r2SCAN gives MgPd2Ag (#123) a ΔEf of -0.44 eV per atom.
r2SCAN predicts that ZrRhAl5 (P4/mmm) has a ΔEf of -0.69 eV per atom.
r2SCAN gives Sc3As (#82) a per-atom electron population of the occupied Sc(3d) states of 1.9, a centre of gravity of the occupied Sc 3d states with respect to the Fermi energy of -1.27 eV, a per-atom electron population of the occupied As(4s) states of 1.6, a centre of gravity of the occupied As 4s states with respect to the Fermi energy of -11.60 eV, a per-atom electron population of the occupied As(4p) states of 4.1 and a centre of gravity of the occupied As 4p states with respect to the Fermi energy of -3.73 eV.
r2SCAN+rVV10 predicts that LiGa3I4 (I4/mmm) has a zz component of the Li electric-field-gradient tensor in its principal axis system of -0.056 ×10²¹ V/m², an EFG asymmetry parameter η at the Li site of 0.00, an absolute value of eQV_zz/h at the lithium nucleus of 0.054 MHz and a highest Li NQR frequency of 0.027 MHz.
r2SCAN gives Mn3Co (Cmcm) a per-atom electron population of the occupied Mn(3d) states of 5.6, a centre of gravity of the occupied Mn 3d states with respect to the Fermi energy of -3.16 eV, a per-atom electron population of the occupied Co(3d) states of 7.9 and a centre of gravity of the occupied Co 3d states with respect to the Fermi energy of -2.16 eV.
r2SCAN gives Sc2NiPtC (#123) an average QTAIM charge of Sc of 1.71 e, an average QTAIM charge of Ni of 0.00 e, an average QTAIM charge of Pt of -1.76 e and an average QTAIM charge of C of -1.65 e.
r2SCAN predicts that YSc3Au2 (#26) has a total DOS at the Fermi energy calculated with SOC of 0.57 per eV per atom.
r2SCAN predicts that La4AgGeO (#63) has a per-atom electron population of the occupied La(5d) states of 2.0, a centre of gravity of the occupied La 5d states with respect to the Fermi energy of -1.86 eV, a per-atom electron population of the occupied La(4f) states of 0.2, a centre of gravity of the occupied La 4f states with respect to the Fermi energy of -2.26 eV, a per-atom electron population of the occupied Ag(4d) states of 9.7 and a centre of gravity of the occupied Ag 4d states with respect to the Fermi energy of -5.17 eV.
r2SCAN predicts that TiRh5Ga2 (#139) has a g(EF) of 0.65 per eV per atom.
r2SCAN predicts that HfZrRh (#107) has an intraband plasma frequency of 4.09 eV, a Fermi-surface rms average of vF of 4.18 ×10⁵ m/s, a λ × ρ0 of 13.2 ×10⁻¹⁶ Ω m², a plasma frequency along the direction where it is lowest of 3.62 eV, a largest principal value of ωp of 4.31 eV and a product of resistivity and electron mean free path along the most favourable axis of 12.0 ×10⁻¹⁶ Ω m².
r2SCAN predicts that HP-KB3O5 (#15) has a zz component of the K electric-field-gradient tensor in its principal axis system of -3.66 ×10²¹ V/m², an EFG asymmetry parameter η at the K site of 0.31, an absolute value of eQV_zz/h at the potassium nucleus of 5.33 MHz and a highest K NQR frequency of 2.71 MHz.
r2SCAN+rVV10 gives CsIBr2 (#166) an electron eff. mass (ab plane) of 2.5 m0 and a me* along c of 0.89 m0.
r2SCAN gives Ba2RhPd3As4 (#115) a Ba 5d contribution to N(EF) in states per eV per Ba atom of 0.42, a Rh 4d contribution to N(EF) in states per eV per Rh atom of 1.11, a Pd 4d contribution to N(EF) in states per eV per Pd atom of 0.37, an As 4s contribution to N(EF) in states per eV per As atom of 0.048 and an As 4p contribution to N(EF) in states per eV per As atom of 0.53.
r2SCAN+U gives CuMg(SeO3)2 (#12) an energy above hull (E_hull) of 41 meV/atom and a density of 4.18 g cm⁻³.
r2SCAN gives Zr5TaC6 (#12) an elastic stiffness constant C11 of 498 GPa, an elastic stiffness constant C12 of 120 GPa, an elastic stiffness constant C13 of 126 GPa, an elastic stiffness constant C22 of 499 GPa, an elastic stiffness constant C23 of 127 GPa and an elastic stiffness constant C33 of 493 GPa.
r2SCAN+rVV10 gives FrFe2Se3 (#63) a theoretical Eg^dir of 1.38 eV and a theoretical SOC-corrected band gap of 1.31 eV.
HSE06 gives GaAlTe2 (#187) a theoretical Eg^dir of 1.78 eV, a theoretical SOC-corrected band gap of 1.10 eV and a theoretical Eg^dir (with SOC) of 1.69 eV.
r2SCAN gives HfPd5Zn4 (#123) a per-atom electron population of the occupied Hf(5d) states of 3.0, a centre of gravity of the occupied Hf 5d states with respect to the Fermi energy of -2.64 eV, a per-atom electron population of the occupied Pd(4d) states of 9.5, a centre of gravity of the occupied Pd 4d states with respect to the Fermi energy of -3.50 eV, a per-atom electron population of the occupied Zn(3d) states of 10 and a centre of gravity of the occupied Zn 3d states with respect to the Fermi energy of -7.53 eV.
r2SCAN predicts that LaMg2GaGe (#107) has a saturation magnetisation μ_0M_s of 0.037 T and a spin polarization of the density of states at the Fermi level of 5 %.
r2SCAN predicts that Cu2HgO4 (#88) has an elastic stiffness constant C11 of 172 GPa, an elastic stiffness constant C12 of 104 GPa, an elastic stiffness constant C13 of 120 GPa, an elastic stiffness constant C33 of 292 GPa, an elastic stiffness constant C44 of 54.0 GPa and an elastic stiffness constant C66 of 29.8 GPa.
r2SCAN predicts that ScWRh6 (P4/mmm) has a g(EF) of 0.56 per eV per atom.
r2SCAN predicts that Ag3InGa3 (#194) has a per-atom electron population of the occupied Ga(4s) states of 1.3, a centre of gravity of the occupied Ga 4s states with respect to the Fermi energy of -5.57 eV, a per-atom electron population of the occupied Ga(4p) states of 2.0 and a centre of gravity of the occupied Ga 4p states with respect to the Fermi energy of -3.65 eV.
r2SCAN predicts that Ca2MgRh4Ga3 (#115) has a g(EF) of 0.30 per eV per atom.
r2SCAN gives Ba2In4GaAl3 (#115) a ΔEf of -0.40 eV per atom.
r2SCAN gives La2MgPd4Sb3 (P-4m2) a (ρλ)_max (worst transport axis) of 32.4 ×10⁻¹⁶ Ω m².
r2SCAN+rVV10 predicts that Cs4BeSb2 (R-3m) has an electron eff. mass (ab plane) of 0.43 m0 and a me* along c of 0.31 m0.
r2SCAN+rVV10 predicts that Na4Sc3PaTe8 (#166) has a cell volume per atom of 29.4 A^3/atom.
r2SCAN predicts that VCrAl (#107) has an absolute value of eQV_zz/h at the chromium nucleus of 9.54 MHz, a highest Cr NQR frequency of 4.77 MHz, a zz component of the Al electric-field-gradient tensor in its principal axis system of -2.05 ×10²¹ V/m², an EFG asymmetry parameter η at the Al site of 0.00, an absolute value of eQV_zz/h at the aluminum nucleus of 7.27 MHz and a highest Al NQR frequency of 2.18 MHz.
r2SCAN predicts that Sr4PtO6 (#167) has an effective mass of electrons of 3.30 m0.
r2SCAN gives Rh2MnIn (#123) a closest Rh–Mn contact distance of 2.67 angstrom and a closest Rh–In contact distance of 2.75 angstrom.
r2SCAN predicts that Ti8NiAu3 (#123) has a slope of ln(magnetic moment) vs. ln(volume) of 9.10 and a bulk modulus of elasticity of 147 GPa.
r2SCAN predicts that Ca2AlTaO6 (#12) has an average QTAIM charge of Ca of 1.61 e, an average QTAIM charge of Al of 2.60 e, an average QTAIM charge of Ta of 2.99 e and an average QTAIM charge of O of -1.47 e.